Calculated properties

the reaction NiHCl* + H* → NiCl* + H2* on Ni(111)
functional: harmonic transition-state theory on optB88-vdW//rev-vdW-DF2
remark: the same calculation in rev-vdW-DF2 missed its lab check on barriers
log10 of the forward rate constant in s⁻¹ at 200 °C, per site at unit coverages: 3.1
log10 of the forward rate constant in s⁻¹ at 300 °C, per site at unit coverages: 5.0
log10 of the forward rate constant in s⁻¹ at 400 °C, per site at unit coverages: 6.4
log10 kb (s⁻¹ per site, unit coverages) at 300 °C: 12.1

cubic scandia in Ia-3, interstitial Cu (Cu_{i}), lowest-energy structure on the migration pathway
functional: DFT-r2SCAN
remark: a rival form or path lies close; the supercell may bias an open shell's anisotropy; not checked against measurements
algebraically smallest eigenvalue of Pij, the elastic dipole tensor, in the +2 charge state with EF at the valence-band edge (positive if the crystal expands): 5.6 eV
middle principal elastic dipole moment at charge +2, Fermi level at VBM (sign convention: positive expands the crystal): 10.3 eV
largest principal value of the elastic dipole tensor in charge state +2 with the Fermi level at the VBM (positive for lattice expansion): 13.5 eV

diffusion of the pair of substitutional Mn and a vacancy on Si sites along the Σ11 (113)[1-10] symmetric tilt grain boundary in fluorite NiSi2
functional: DFT-r2SCAN
remark: not checked against measurements
E_seg relative to the same defect in bulk NiSi2 (negative = bound): -0.74 eV

wet-etch cleavage of the B–N linkage in B(NH2)(OH)–NHB(NH2)2 by H3PO4 in aqueous solution, a cluster model for boron nitride, extra explicit waters: 3, etchant: 1 M, mechanism: associative
functional: ωB97M-V/SMD//B3LYP-D4
remark: this method missed its lab check; probably overstates the barrier, as another protonated group would leave first
gas-phase electronic contribution to the activation free energy at 25 °C: 12.9 kJ mol⁻¹
continuum solvation correction ΔΔG_solv to the free-energy barrier at 25 °C: 43.7 kJ mol⁻¹
ΔZPE‡ at 25 °C: -7.8 kJ mol⁻¹
thermal enthalpy part of the Gibbs energy barrier at 25 °C: -0.1 kJ mol⁻¹
entropic component of the activation free energy (−TΔS, 25 °C): -0.3 kJ mol⁻¹

B_i in amorphous Ti47N33O20, largest-void insertion with ionic relaxation, mean of the per-site values
functional: PBEsol on r2SCAN geometries
remark: not checked against measurements; a learned potential made the glass
solution energy referenced to bulk B: 0.67 eV

monoclinic ZrO2 in P21/c, Ga on Zr's site, charge 0, spin 1/2, about C1 symmetry, nucleus: O with 3 Zr at 2.03 to 2.18 Å, 2.93 Å from the atom with the most spin
functional: r2SCAN on HSE06 geometries
remark: a lower, rearranged state exists; in a test radical the isotropic part was over 25% off the all-electron value
isotropic ¹⁷O hyperfine constant A_iso: -5.80 MHz
uniaxial hyperfine constant b of the oxygen-17 nucleus (A∥ = a + 2b): -5.87 MHz

platinum dialuminide (PtAl2) in Fm-3m, Ni diffusion via vacancies, on the Al sublattice, in a pair with one Al vacancy
functional: DFT-r2SCAN
remark: not checked against measurements; activation energies built on it missed their lab check
diffusion barrier along [110]: 1.26 eV
upper bound on the 3D migration barrier: 1.30 eV
highest saddle-point energy for solute jumps, relative to the most stable solute–vacancy pair: 1.26 eV

otherwise bare Si(001)(2×1) capped by a single Ge layer, band of the antisymmetric Si-H stretch of SiH2 bonded to two Ge (one mode per cell) at the reacting site before the step SiH2* → SiH* + H* (bridging neighbouring atoms of two dimers in one row (Ge and Ge)), cell area 2.4 nm²
functional: DFT-PBEsol
harmonic wavenumber: 2095 1/cm